{"formula": "C54 TiSi2", "sg": "Fddd", "case": "(111) surface", "xc": "r²SCAN", "surface formation energy [J/m²]": 1.62}
{"formula": "YIr3", "sg": "R-3m", "case": "(01-12) surface", "xc": "r²SCAN", "surface formation energy [J/m²]": 2.14}